Computed values

TaMoAs2 (Imm2), -2% biaxial strain in the (100) plane by r2SCAN => longest As–neighbour distance in the first coordination sphere 2.580 Å, out-of-plane strain ε⊥ for the (100) orientation 1.766 %
GaAl3PAs3 (Amm2), -3% biaxial strain in the (001) plane by r2SCAN => longest As–neighbour distance in the first coordination sphere 2.439 Å, out-of-plane strain ε⊥ for the (001) orientation 2.738 %
orthorhombic ZnAs (Pbca), at a pressure of 4 GPa by r2SCAN => longest As–neighbour distance in the first coordination sphere 2.624 Å, relative volume variation -4.798 %
orthorhombic Al₄P₂AsSb (Amm2), biaxially strained by +1.5% in the (001) plane by r2SCAN => longest As–neighbour distance in the first coordination sphere 2.501 Å, out-of-plane strain ε⊥ for the (001) orientation -1.458 %
monoclinic Cu₃AsTe₂Se₂ (C2), uniaxially strained by +1% along [001] by r2SCAN => longest As–neighbour distance in the first coordination sphere 2.670 Å, mean transverse normal strain -0.383 %
monoclinic In₃AlSb₂As₂ (C2), at a pressure of 1.5 GPa by HSE06 => longest As–neighbour distance in the first coordination sphere 2.643 Å, relative volume variation -2.589 %
orthorhombic Al₄NAs₃ (Amm2), biaxially strained by +3% in the (010) plane by r2SCAN => longest As–neighbour distance in the first coordination sphere 2.508 Å, out-of-plane strain ε⊥ for the (010) orientation -1.526 %
orthorhombic Al₆As₅Sb (C222), at a pressure of 1 GPa by r2SCAN => longest As–neighbour distance in the first coordination sphere 2.470 Å, relative volume variation -1.339 %
triclinic AsF₄ (P1), at a pressure of 1.5 GPa by rVV10 => longest As–neighbour distance in the first coordination sphere 2.035 Å, relative volume variation -8.607 %
In3AlSb3As (Cm), -1.5% uniaxial strain along [100] by r2SCAN => longest As–neighbour distance in the first coordination sphere 2.674 Å, mean transverse normal strain 0.395 %
In2Ga4NP4As (P1), -1% biaxial strain in the (100) plane by HSE06 => longest As–neighbour distance in the first coordination sphere 2.631 Å, out-of-plane strain ε⊥ for the (100) orientation 0.771 %
WAs2 (C2/m), +2.4% biaxial strain in the (010) plane by r2SCAN => longest As–neighbour distance in the first coordination sphere 2.997 Å, out-of-plane strain ε⊥ for the (010) orientation -1.632 %
orthorhombic InAl₃PAs₃ (Pmm2), uniaxially strained by -1% along [010] by r2SCAN => longest As–neighbour distance in the first coordination sphere 2.603 Å, mean transverse normal strain 0.254 %
Li6YLuAs4 (C2/m), +1% biaxial strain in the (100) plane by HSE06 => longest As–neighbour distance in the first coordination sphere 3.009 Å, out-of-plane strain ε⊥ for the (100) orientation -0.338 %
Cs4AuCuAs2 (C2/m), -1.5% uniaxial strain along [100] by r2SCAN => longest As–neighbour distance in the first coordination sphere 2.503 Å, mean transverse normal strain 0.676 %
B5N3PAs (Imm2), +1.5% biaxial strain in the (100) plane by r2SCAN => longest As–neighbour distance in the first coordination sphere 1.980 Å, out-of-plane strain ε⊥ for the (100) orientation -0.473 %
Mg2Sn2P3As (C2), +2.25% biaxial strain in the (001) plane by HSE06 => longest As–neighbour distance in the first coordination sphere 2.651 Å, out-of-plane strain ε⊥ for the (001) orientation -1.959 %
monoclinic AsNS₂F₆ (C2/m) by r2SCAN+D3(BJ) => longest As–neighbour distance in the first coordination sphere 1.743 Å
orthorhombic Al₃NPAs (Imm2), at a pressure of 7.5 GPa by r2SCAN => longest As–neighbour distance in the first coordination sphere 2.345 Å, relative volume variation -6.098 %
orthorhombic Ga₂TaAsO₈ (Cmmm), biaxially strained by -2.4% in the (010) plane by r2SCAN => longest As–neighbour distance in the first coordination sphere 1.846 Å, out-of-plane strain ε⊥ for the (010) orientation 1.635 %
monoclinic Sn₇GeAs₈Se₈ (P2), at a pressure of 3 GPa by r2SCAN+D3(BJ) => longest As–neighbour distance in the first coordination sphere 2.627 Å, relative volume variation -9.547 %
monoclinic GaAl₃As₂PSb (Pm), biaxially strained by +0.5% in the (001) plane by HSE06 => longest As–neighbour distance in the first coordination sphere 2.518 Å, out-of-plane strain ε⊥ for the (001) orientation -0.242 %
orthorhombic Al₃PAsSb (C222₁), at a pressure of 4.5 GPa by r2SCAN => longest As–neighbour distance in the first coordination sphere 2.441 Å, relative volume variation -5.385 %
triclinic Sn₃As₂SeS₅ (P1) by PBEsol => longest As–neighbour distance in the first coordination sphere 2.455 Å